r2SCAN on r2SCAN+rVV10 geometries gives an F atom (in F4Mo; bonded to Mo, and to Al of the surface; F-Mo 2.17 Å, F-surface Al 1.79 Å; one of 2 alike) of reacted MoF6 (split into F4Mo (on Al and N) and 2 × F (on Al)) on clean AlN(10-10) (coverage 1.08 per nm²) (remark: other products may be lower; less sure, as electrons probably drifted into a level that the hole pulls down) a Bader charge of F (with the core hole, counting its charge) of -0.04 e and an adsorbate's gain of Bader electrons with the core hole (which overstates the charge transfer) of 0.30.
r2SCAN on r2SCAN+rVV10 geometries predicts that an F atom (bonded to Mo; one of 3 alike) of intact adsorbed MoF6 on amorphous HfO2 with 6.7 F per nm² (coverage 0.84 per nm²) (remark: one small patch, and a learned potential made the glass; the surface is metastable, as it has a lower form; a bond of the surface opens; less sure, as electrons probably drifted into a level that the hole pulls down) has a Bader charge of F (with the core hole, counting its charge) of 0.05 e and an adsorbate's gain of Bader electrons with the core hole (which overstates the charge transfer) of 0.29.